Simulation summary

We ran PBEsol on Hf diffusing along the Cu(111)/TiN(111) CSL interface (Ti termination) (matched at 4:3 surface cells, rotated by 30°, TiN strained by -2.4% and -2.4%) (remark: the same calculation in r2SCAN missed its lab check; an idealized interface) and found that its segregation energy from its most stable site in bulk Cu (negative if bound) is -0.04 eV.
We ran RPBE on N diffusion along the fcc-Cu (001) Σ5 twist grain boundary (remark: the same calculation in r2SCAN missed its lab check) and found that its segregation energy from its most stable site in bulk Cu (negative if bound) is -0.49 eV.
When B diffusion along the Cu(111)/Ta-terminated WC-type TaN(0001) coincidence interface (matched at 4:3 surface cells, rotated by 30°, TaN strained by -0.6% and -0.6%) is calculated with RPBE (remark: the same calculation in r2SCAN missed its lab check; an idealized interface), the segregation energy from its most stable site in bulk Cu (negative if bound) is -1.43 eV.
We ran RPBE+D4 on Mn diffusion along the coincidence interface of Cu(111) with two sheets of graphene (matched at 12:13 surface cells, rotated by 16.1°, graphene strained by -1.5% and -1.5%) (remark: the same calculation in r2SCAN missed its lab check; an idealized interface; its electronic state is unsure; its dispersion energy is unsure) and found that its segregation energy from its most stable site in bulk Cu (negative if bound) is -0.12 eV.